Calculated properties

compound, system, method, remark, transition-state energy (relative to the separated reactants) [eV], activation barrier (from the adsorbed state) [eV]
amorphous SiO2 with 4.1×10¹⁴ OH/cm², "reaction O-[C4H12NSi]* + HfCp2Me2 → O-Hf(C5H5)2Me* + [C4H12NSi]Me (HfCp2Me2 = bis(cyclopentadienyl)dimethylhafnium) at a full inhibitor layer of bis(dimethylamino)dimethylsilane (bound by SiMe2(NMe2)2 + H* → SiC4H12N* + C2H7N; 2.1 per nm²), 1.45 nm² surface unit cell", HSE06-D3(BJ)//r2SCAN+rVV10, "not checked against measurements; a higher saddle may lie on the way; from a constrained structure, not a true saddle; one patch of a glass that a learned potential made; the slab has a lower form", 1.99, 2.91